DFT results

When BeCd₃Te₄ [#121] (+3.38% [100]/[001] shear strain) is calculated with hybrid DFT (HSE06), the average nearest-neighbor distance is 2.600 angstrom, the shortest center-to-vertex distance in the Cd coordination polyhedron is 2.818 angstrom and the largest Cd–ligand distance in the first coordination shell is 2.865 angstrom.

We ran r2SCAN+rVV10 on Ge₂MnTe₄ [#166] ((0001) plane strained biaxially by +1.5%, remaining dimensions unchanged) and found that its average nearest-neighbor distance is 2.779 angstrom, its shortest center-to-vertex distance in the Mn coordination polyhedron is 2.786 angstrom and its largest Mn–ligand distance in the first coordination shell is 2.786 angstrom.

When Hf₂Ni₂AlAs [#122] (+2% axial strain along [001] at fixed cross-section) is calculated with hybrid DFT (HSE06), the average nearest-neighbor distance is 2.539 angstrom, the shortest center-to-vertex distance in the As coordination polyhedron is 2.532 angstrom and the largest As–ligand distance in the first coordination shell is 2.532 angstrom.

When InGeP [#156] (cell parameters taken from AlGeP) is calculated with DFT (r2SCAN), the average nearest-neighbor distance is 2.352 angstrom and the mean In-site bond distance (CN = 4) is 2.433 angstrom.

When BaTiAs2O8 [P-3] (+4.5% biaxial strain in the (0001) plane, other dimensions held) is calculated with hybrid DFT (HSE06), the average nearest-neighbor distance is 1.822 angstrom, the shortest center-to-vertex distance in the O coordination polyhedron is 1.662 angstrom and the largest O–ligand distance in the first coordination shell is 1.942 angstrom.

We ran DFT (PBEsol) on Mn₅Fe₂Ni₇ [#123] ((001) plane strained biaxially by +3.6%, remaining dimensions unchanged) and found that its average nearest-neighbor distance is 2.525 angstrom, its shortest center-to-vertex distance in the Fe coordination polyhedron is 2.442 angstrom and its largest Fe–ligand distance in the first coordination shell is 3.029 angstrom.

When Pd5Cu3 [P4/mmm] (+0.75% shear strain between [100] and [001]) is calculated with DFT (r2SCAN), the average nearest-neighbor distance is 2.608 angstrom, the shortest center-to-vertex distance in the Pd coordination polyhedron is 2.607 angstrom and the largest Pd–ligand distance in the first coordination shell is 2.804 angstrom.

We ran DFT (r2SCAN) on beta-Ga2Se3 [Cc] (+5.4% shear strain between [100] and [010]) and found that its average nearest-neighbor distance is 2.383 angstrom, its shortest center-to-vertex distance in the Ga coordination polyhedron is 2.334 angstrom and its largest Ga–ligand distance in the first coordination shell is 2.480 angstrom.